Computed values

SiO$_{2}$ (amorphous, Si-CH$_{3}$ coverage 4.1 nm⁻²), O atom (in a molecule with no bond to the surface; bonded to H and C; donating an H bond to O) of intact adsorbed CF3COOH, coverage 0.69 per nm² / HSE06 ΔSCF on r2SCAN+rVV10 geometries (remark: its lab check passed, but had no case like this; one small patch, and a learned potential made the glass) / O 1s binding energy (referenced to the vacuum level of the adsorbate-free surface, calibrated to one measured line): 539.24 eV / XPS chemical shift of O 1s from the substrate component: 1.96 eV
a-Al$_{2}$O$_{3}$ with OH coverage of 7.2 nm⁻², O atom (bonded to S) of intact adsorbed MeSO3H, coverage 0.90 per nm² / r2SCAN ΔSCF on r2SCAN+rVV10 geometries (remark: its lab check passed, but had no case like this; one small patch, and a learned potential made the glass; the surface is metastable, as it has a lower form; at best metastable, as a reacted form is lower) / O 1s binding energy (referenced to the vacuum level of the adsorbate-free surface, calibrated to one measured line): 537.71 eV / XPS chemical shift of O 1s from the substrate component: 1.68 eV / O 1s initial-state shift vs. the substrate line: 0.95 eV / final-state relaxation term in BE(O 1s) − BE(substrate O 1s): 0.73 eV
surface-hydroxylated m-HfO$_{2}$($\bar{1}$11) (2.3 OH_t and 2.3 OH_br per nm²), surface O atom (bonded to 3 Hf, and to Ru of the adsorbate; 1.4 Å below the adsorbate-free surface's top heavy atom; one of 2 alike) beside the adsorbed product of the step O-H* + RuCp2 → O-Ru(C5H5)* + CpH, coverage 0.76 per nm² / r2SCAN ΔSCF on r2SCAN+rVV10 geometries (remark: its lab check passed, but had no case like this; the product may have lower forms) / O 1s binding energy (referenced to the vacuum level of the adsorbate-free surface, calibrated to one measured line): 535.13 eV / XPS chemical shift of O 1s from the substrate component: -0.08 eV / O 1s initial-state shift vs. the substrate line: 0.13 eV / final-state relaxation term in BE(O 1s) − BE(substrate O 1s): -0.21 eV